Calculated properties

| formula | case | theory | remark | reactive adsorption energy E_ads vs. gas-phase adsorbate (more negative = stronger binding) [eV] |
|---|---|---|---|---|
| atomic N adsorbed on Pt(111), with a quarter layer of O in fcc hollows (2×2) | coverage 0.94 per nm², reacted: NO (with O from the surface, on Pt) | RPBE | not checked against measurements; other products may be lower | -4.68 |
| acetic acid adsorbed on bare Nb(110) | coverage 0.81 per nm², reacted: split into C2H3O (on Nb) and OH (on Nb), 1 C-O bond opened | r2SCAN+rVV10 | this method missed its lab check; other products may be lower | -4.52 |
| C2H4 adsorbed on Ge(100)-(2×1), with one H on each dimer atom | coverage 0.78 per nm², reacted: C2H5 (with H from the surface, on Ge) | ωB97M-V//r2SCAN+rVV10 | not checked against measurements; other products may be lower | -1.47 |
| SiMe3F adsorbed on bare monoclinic ZrO2(-111) | coverage 0.75 per nm², reacted: split into SiC3H9 (on O) and F (on Zr), 1 Si-F bond opened | HSE06-D3//r2SCAN+rVV10 | not checked against measurements; other products may be lower | -2.17 |